Simulation summary

With r2SCAN+rVV10, we obtain for a W atom (in C5O5W; bonded to 5 C, and to Ti of the surface) of the adsorbed product of the step W(CO)6 → W(CO)5* + CO* on bare TiN(100) (coverage 0.86 per nm²) (remark: the program warned about the relaxation's electronic state; the product may have lower forms) a shortest bond length W-C of 1.98 Å, a longest bond length W-C of 2.03 Å, a bond length W-Ti (to the surface) of 3.21 Å and a height above the adsorbate-free surface's top heavy atom of 3.2 Å.